Simulation summary

Crystal, Case, Functional, Remark, ⁶⁷Zn quadrupole coupling C_Q (eQV_zz/h) [MHz], η (EFG)
underdense amorphous InGaZnO4 of density 4.75 g/cm³, "Zn atom (bonded to 4 O; 3.11 Å from the defect) at an O vacancy holding one H (charge -1; as H on metal; the missing O was bonded to 2 In and 1 Ga; nearest metals Ga at 1.9 Å, In at 2.0 Å, In at 3.1 Å, Zn at 3.1 Å and In at 3.8 Å)", r²SCAN, "such values missed their lab check; a learned potential made the glass; it may ionize in a larger cell; metals trap two of the electrons, and in HSE06 such forms are almost never as stable as charge +1; the sign means little, as η is near 1", 22.1, 0.92